optB88-vdW predicts that the neutral v<sub>W</sub> defect in tungsten tetraboride (WB<sub>4</sub>) (Immm, orthorhombic) (40-atom supercell at +1.5% (001) epitaxial strain) has a DOS within ~0.4 eV of E<sub>F</sub> of 0.195 states/eV per atom.
PBE gives the (10-10) surface plane of Mg<sub>6</sub>S<sub>3</sub>Te<sub>2</sub>Se (P31m, trigonal) (6.4 Å thin film) a valence band maximum below the vacuum level of 5.86 eV.
rev-vdW-DF2 predicts that the neutral Mo<sub>Te</sub> defect (next to 3 W) in WMoSe<sub>3</sub>Te (P3m1, trigonal) (36 atoms/cell) (remark: doubtful: the moment doesn't fit the electron count, so bands are partly filled on this k-mesh) has a net spin magnetic moment per cell of 1.625 Bohr magnetons and a largest single-site spin moment (m<sub>max</sub>) of 0.885 Bohr magnetons.
MACE-MPA-0 (machine-learned potential) predicts that lanthanum yttrium oxide (LaYO<sub>3</sub>) (P-3m1, trigonal) has a V/N of 15.2 Å³/atom.